Calculations on the band of the rock of CH3 bonded to C (mixed with the rock of CH2 bonded to C and O; the highest in wavenumber of 3 such; one mode per cell) at the reacting site after the step O-H* + SiMe3(OEt) → O-SiMe2(OEt)* + CH4 on α-cristobalite SiO2(101) with 4.9 single silanols per nm² (1.6 nm² cell) with r2SCAN+rVV10 (remark: not checked against measurements; the product may have lower forms) yield an IR intensity per cell from the dynamic dipole normal to the surface of 0.1 km/mol.